Within r2SCAN, the F-43m SiGe host with oxygen incorporated at 1.56% of the silicon lattice positions (3.7×10²⁰ cm⁻³) (ordered alloy, periodic array of neutral dopants, at the undoped r2SCAN lattice, lowest competing form, site symmetry mm2) (remark: not checked against measurements) is found to have an energy relative to the preferred form with site symmetry 3m of 0.03 eV, a mean nearest-neighbor distance of O of 2.343 Å, a shortest nearest-neighbor distance of O of 1.899 Å, a longest nearest-neighbor distance of O of 2.788 Å and a displacement of O from the lattice site of 0.69 Å.